Within r2SCAN ΔSCF on HSE06 geometries, an added P atom (bonded to 3 C at 1.89 to 1.91 Å; 0.6 Å into the 4H-SiC from the interface at the Si face (0001) of 4H-SiC) at a Si dangling bond (backed by three C) with P in place of the Si (charge 0; 0.6 Å into the 4H-SiC from the interface at the Si face (0001) of 4H-SiC) in a stack of 4H-SiC slab with SiO2-covered polar surfaces (remark: atoms' shifts narrowly missed their lab check; one small model of the interface) is found to have a P 2p3/2 XPS peak position in binding energy (4H-SiC VBM at zero, calibrated to one measured peak) of 128.82 eV.

A surface P atom (bonded to 3 In, and to Ti of the adsorbate; 0.3 Å below the adsorbate-free surface's top heavy atom) beside the adsorbed product of the step TiCl4 → TiCl3* + Cl* on bare InP(110) (coverage 0.68 per nm²) was studied in r2SCAN ΔSCF on r2SCAN+rVV10 geometries (remark: its lab check passed, but had no case like this; the product may have lower forms), where its P 2p3/2 core-level binding energy (CLBE, from the surface's pre-adsorption vacuum level, aligned to one measured peak) equals 133.67 eV, its P 2p3/2 chemical shift referenced to the substrate's own P 2p3/2 line equals 0.35 eV, its initial-state part of BE(P 2p3/2) − BE(substrate P 2p3/2) equals 0.16 eV and its P 2p3/2 XPS shift due to final-state effects, measured from the substrate's own peak equals 0.19 eV.